Simulation summary

GW (G0W0 from PBE) run on Cu2 In1 O4 Sc1 (space group P2/m) finished: calculated direct band gap = 2.406 eV
GGA-PBEsol run on In2Al5As5Sb2 (space group Cm), on the lattice of Ga2Al5As5Sb2 (remark: without LO-TO splitting) finished: maximum zone-center phonon frequency (no LO-TO splitting) = 375 cm⁻¹
GFN1-xTB (tight binding) run on Al4P2AsSb (space group Cm) finished: θ_D from the mean sound velocity = 339.1 K
GGA-PBEsol run on Al1 O3 Y1 (space group R-3c) finished: relative energy E_rel (reference: Pm-3m structure) = -104.7 meV atom⁻¹